First-principles data

* hexagonal InTe (indium monotelluride) (P63/mmc), nanosheet, 3 layers: LDA valence band maximum below the vacuum level 5.00 eV
* orthorhombic CsI3 (cesium triiodide) (Pnma), (001) face, 10.1 Å film: r2SCAN+rVV10 valence band maximum below the vacuum level 6.16 eV
* rhombohedral PbSnTe2 (R-3m), (11-20) face, 9.0 Å film: PBE valence band maximum below the vacuum level 4.53 eV
* monoclinic ZnWO4 (zinc tungstate) (C2/c), nanosheet, 1 layer: optB86b-vdW valence band maximum below the vacuum level 7.83 eV